First-principles data

1. amorphous indium-gallium oxide (1:2 In:Ga), O atom (bonded to 4 In; to 3 In without the defect; 3.28 Å from the defect) at an O vacancy (charge +2; the missing O was bonded to 2 In and 1 Ga; nearest metals Ga at 2.2 Å, In at 2.5 Å, Ga at 2.5 Å, In at 2.9 Å and In at 3.5 Å): HSE06 on r²SCAN geometries (remark: such values missed their lab check; a learned potential made the glass) quadrupole coupling C_Q of ¹⁷O -3.60 MHz
2. amorphous gallium-zinc oxide (2:1 Ga:Zn), O atom (bonded to 1 Ga and 3 Zn; 3.09 Å from the defect) at an O vacancy with one H 2.2 Å away (charge -1; as H on metal; the missing O was bonded to 2 Ga and 1 Zn; the metals nearest to the vacant site are Ga at 1.2 Å, Zn at 1.9 Å, Ga at 2.4 Å, Ga at 2.7 Å and Zn at 3.1 Å): HSE06 on r²SCAN geometries (remark: such values missed their lab check; a learned potential made the glass; metals trap two of the electrons) quadrupole coupling C_Q of ¹⁷O -1.84 MHz
3. amorphous indium-gallium oxide (1:5 In:Ga), O atom (bonded to 3 Ga; to 2 Ga without the defect; 3.96 Å from the defect) at an O vacancy holding one H (charge +1; as H on metal; the missing O was bonded to 3 Ga; nearest metals Ga at 1.8 Å, Ga at 2.0 Å, Ga at 2.1 Å, Ga at 3.1 Å and Ga at 3.6 Å): r2SCAN (remark: such values missed their lab check; a learned potential made the glass) quadrupole coupling C_Q of ¹⁷O 6.17 MHz, field-gradient asymmetry η 0.36